DFT results

Nb4B2SnS in P-6m2, (11-20) surface, 6.6 Å film; r²SCAN+SOC; electron work function 4.07 eV